{"formula": "a-InGaZnO4 (low density, 5.53 g/cc)", "case": "In atom (bonded to 5 O; to 6 O without the defect; 2.40 Å from the defect) at an O vacancy (charge +2; the missing O was bonded to 2 In and 1 Ga; nearest metals In at 2.2 Å, Ga at 2.3 Å, In at 2.4 Å, In at 3.3 Å and Ga at 3.6 Å)", "xc": "HSE06 on r²SCAN geometries", "remark": "such values missed their lab check, which had only other elements; a learned potential made the glass", "¹¹⁵In C_Q [MHz]": -197}